Computed values

reaction Ru(Me-amd)2(CO)2* → Ru(Me-amd)2(CO)* + CO* on Ru(0001) precovered with 7.5 O per nm², 1.59 nm² cell, Me-amd: N,N'-dimethylacetamidinate by harmonic transition-state theory on optB88-vdW//rev-vdW-DF2 (remark: the same calculation in rev-vdW-DF2 missed its lab check on clean surfaces' barriers; the barrier may be far too high, as the path may not begin at the reactant's lowest pose; may be too fast, as any rise to the separated fragments isn't counted) → 200 °C forward rate constant, log10(k/s⁻¹) 5.0, 300 °C forward rate constant, log10(k/s⁻¹) 6.4, 400 °C forward rate constant, log10(k/s⁻¹) 7.5, decadic logarithm of the reactive sticking coefficient at 300 °C in the absence of blocking by the layer 0.0
the reaction (CH3)2NNH2* → CH3N(CH2)NH2* + H* on Rh(111) precovered with 1.3 hfac per nm², 1.57 nm² cell, hfac: hexafluoroacetylacetonate by harmonic transition-state theory on r²SCAN+rVV10//rev-vdW-DF2 (remark: the same calculation in rev-vdW-DF2 missed its lab check on clean surfaces' barriers; the slab's lower magnetic state isn't used; may be too fast, as any rise to the separated fragments isn't counted) → 200 °C forward rate constant, log10(k/s⁻¹) 7.1, 300 °C forward rate constant, log10(k/s⁻¹) 8.1, 400 °C forward rate constant, log10(k/s⁻¹) 8.7
the reaction Ir(MeCp)(chd)* + O* → Ir(cyclo[C(CH2)CHCHCHCH])(chd)* + OH* on Ir(100), chd: 1,3-cyclohexadiene by harmonic transition-state theory on rev-vdW-DF2 (remark: this method missed its lab check on barriers; an adsorbate's ring lies on the surface, and has nearly left its metal) → log10 of the forward reaction rate per site in s⁻¹ at unit coverages and 200 °C 4.1, log10 of the forward reaction rate per site in s⁻¹ at unit coverages and 300 °C 5.6, log10 of the forward reaction rate per site in s⁻¹ at unit coverages and 400 °C 6.7, log10 of the backward rate constant in site⁻¹ s⁻¹ at 300 °C and unit coverages -7.1
reaction MoCp(CO)2(NO)* → Mo(cyclo[CCHCHCHCH])(CO)2(NO)* + H* on Mo(321) precovered with 10.8 NH per nm², simulation cell of 1.67 nm² in the surface plane by harmonic transition-state theory on RPBE//rev-vdW-DF2 (remark: the surface itself rearranges; an adsorbed state may be short-lived; it may split as it lands; the barrier may be far too high, as the path may not begin at the reactant's lowest pose; may be too fast, as any rise to the separated fragments isn't counted) → 200 °C forward rate constant, log10(k/s⁻¹) -4.5, 300 °C forward rate constant, log10(k/s⁻¹) -1.5, 400 °C forward rate constant, log10(k/s⁻¹) 0.7